Compound & Space group & Theory & Calculated band gap Eg [eV] \\
\hline
CuZn4O5 & I-4m2 & LAK & 0.0 \\